r2SCAN meta-GGA gives N on O's site near the interface of amorphous Al2O3 on amorphous InGaZnO4 (0.4 Å into the amorphous Al2O3 from interface 2, at a site bonded to 2 Al + 2 In) (remark: one site in one model; includes a wider rearrangement of the stack; not converged with the cell's size; the same calculation in HSE06 missed its lab check) a Hubbard U of the defect level, U_eff, with q = +2 as the middle charge state of 0.44 eV. PBEsol ΔSCF on r2SCAN+rVV10 geometries gives a surface Ti atom (bonded to 5 N, and to Cl of the adsorbate; 0.1 Å below the adsorbate-free surface's top heavy atom; one of 3 alike) beside reacted PCl3 (split into Cl2P (on Ti) and Cl (on Ti)) on clean TiN(100) surface (at a coverage of 0.86/nm²) (remark: its lab check passed, but had no case like this; its calibration, in a metal, may not carry over; other products may be lower) an EB(Ti 2p3/2) (EF = 0, calibrated to one experimental line) of 454.93 eV. r2SCAN+rVV10 predicts that the etch step (*Ge)2SiCl2 + Cl2(g) → (*Ge)SiCl3 + *GeCl (Cl2 breaking the Si-Ge back bond; once the site has reacted with 1 Cl2) on Si₀.₅Ge₀.₅(100)-2×1 with one Cl saturating the dangling bond of each dimer atom (Si center, neighbors before reaction Cl (2.03 Å), Cl (2.09 Å), Ge (2.37 Å) and Ge (2.43 Å), scission of the 2.43 Å bond, 1.22 nm² cell) (remark: includes the strain of a crowded layer; one random arrangement of the alloy) has a Δμz per cell (TS − initial surface, z pointing out of the surface) of 0.00 e Å, a Hirshfeld charge at the saddle point on the Ge atom taking part in the reaction of 0.01 e, a Hirshfeld charge at the saddle point on the Si atom taking part in the reaction of 0.17 e and a Δμ⊥ per cell (initial surface → adsorbed products, outward positive) of -0.11 e Å. r2SCAN on r2SCAN+rVV10 geometries gives a C atom (in C4F5; bonded to F and 2 C; one of 2 alike) of reacted octafluorocyclobutane (split into C4F5 (on N and Si) and 3 × F (on Si)) on pristine β-Si₃N₄(0001) (at a coverage of 0.67/nm²) (remark: the surface is metastable, as it has a lower form; other products may be lower; less sure, as electrons probably drifted into a level that the hole pulls down) a final-state partial charge on C from Bader analysis, including the charge of the core hole of -0.42 e and a number of electrons gained by the adsorbate on core-hole formation from Bader analysis, which overestimates the charge transfer of 0.33. r2SCAN with HSE06 band edges gives interstitial Ni in MgAl2O4 spinel [Fd-3m] (remark: a lower state may be missing; the carriers may be the host's own; a charge may not be stable; a further charge may be stable) a maximum stable charge state of 4 e. r2SCAN meta-GGA predicts that an O atom (neighbours Ga at 1.90 Å (which has 4 O), Zn at 1.99 Å (4 O), Zn at 2.15 Å (5 O), Zn at 2.21 Å (4 O); 2.55 Å from the defect) at an O vacancy (charge 0; the missing O was bonded to 2 Ga and 1 Zn; nearest metals Zn at 1.5 Å, Ga at 1.6 Å, Ga at 2.5 Å, Zn at 3.0 Å and Ga at 3.3 Å) in Ga-Zn-O in the amorphous phase (Ga:Zn at. ratio 1:1) (remark: not checked against measurements; a learned potential made the glass; with the core hole its sign may differ) has an initial-state O 1s binding energy relative to the average for oxygen in the defect-free film of 0.38 eV and a change in the atom's initial-state O 1s binding energy on introducing the defect of 0.64 eV. r2SCAN meta-GGA predicts that As on N's site at the threading edge (a-type) dislocation in GaN [P63mc] (Burgers vector 1/3⟨11-20⟩, line along [0001], glide plane (1-100), core structure: 8 ring, one defect per 10.4 Å of line) (remark: not checked against measurements) has a (+2/0) transition level above the bulk valence band maximum for the defect at the dislocation core of 0.98 eV, a (0/-2) transition level above the bulk valence band maximum for the defect at the dislocation core of 1.92 eV and an ε(+1/0) − E_VBM in the bulk of 0.07 eV. r2SCAN+rVV10 with HSE06 band edges + a hydrogenic model with r2SCAN's band mass gives copper at an interstitial site (Cuᵢ) in ordered Mg₀.₅Zn₀.₅Se [P4̄m2, no. 115] (alloy with an ordered atomic arrangement) (remark: a lower state may be missing; less sure for a partly filled d or f shell; the host's gap may be too narrow) a (1+/0) defect level above the top of the valence band of 2.90 eV and a (1+/0) defect level below the bottom of the conduction band of 0.04 eV.